Simulation summary

## Hg$_2$ZnS$_2$Se [I$\bar{4}$m2]
PET-OMAD-S (machine-learned potential) results
B$_0$: 60 GPa

## hcp Ni [P6$_3$/mmc]
ADP (force field) results
B$_0$: 158 GPa
expt.: Ni (fcc, Fm-3m): bulk modulus = 186 GPa

## FeCr3C4 [Pmmm]
PET-OMat-S (machine-learned potential) results
B$_0$: 283 GPa

## cubic perovskite BaNbO$_3$
DFT (r2SCAN) results
B$_0$: 185 GPa